Q: What does r²SCAN ΔSCF on r²SCAN+rVV10 geometries give for an F atom (bonded to C; F-C 1.40 Å; one of 2 alike) of intact adsorbed hexafluorobutadiene on bare GaAs (110) substrate (θ = 0.74 nm⁻²) (remark: not checked against measurements)?
A: The ΔBE F 1s vs. gaseous C4F6 reference (F bonded to C, r(F–C) 1.31 Å) is -3.94 eV, the initial-state part of the F 1s shift (relative to F bonded to C in gaseous C4F6, F-C 1.31 Å) is -1.72 eV and the final-state (screening) part of the F 1s shift (relative to F bonded to C in gaseous C4F6, F-C 1.31 Å) is -2.22 eV.

Task: estimate the vdW-DF2 result for C5H5N on a pristine IrO2(110) surface (intact molecule, surface coverage 0.83 nm^-2) (remark: the same calculation in r2SCAN+rVV10 missed its lab check; the thin slab distorts).
Answer: ΔE_ads (negative means binding) -2.32 eV